Simulation summary

Formula, Space group, System, Theory, Remark, ΔE_sub [eV]
laitakarite (Bi4Se3), R-3m, "Ag substituting for Bi (3-fold site), 1 in 16", PET-OMAD-S+D3(BJ) (machine-learned potential), -, 0.9
ScSbNi2O6, "R3, rhombohedral", "substitutional Zn impurity at the Ni site (site 2 of 2), 1 of 8 replaced", GGA-PBEsol, -, -1.4
Pd9Cu2Bi, "P4/mmm, tetragonal", "substitutional Ni impurity at the Pd site (site 2 of 4), 1 of 18 replaced", r²SCAN, -, 0.2
HgZnSe2, "P-4m2, tetragonal", "substitutional Cl impurity at the Se site, 1 of 16 replaced", HSE, doubtful: it includes the strain energy of another functional's geometry, 0.6
δ3-molybdenum mononitride, -, "substitutional La impurity at the Mo site (site 1 of 2), 1 of 16 replaced", WC, doubtful: it includes the strain energy of another functional's geometry, 2.4
hafnium trisulfide, "P2_1/m, monoclinic", "substitutional Au impurity at the S site (site 1 of 3), 1 of 24 replaced", HSE06+D3(BJ), doubtful: it includes the strain energy of another functional's geometry, 1.9
Ti2CN, P3m1, "V substituting for Ti (site 6 of 6), 1 in 24", r²SCAN, -, 1.3
potassium germyl, "Pm, monoclinic", "substitutional Sb impurity at the Ge site, 1 of 6 replaced", GGA-PBEsol, -, 1.8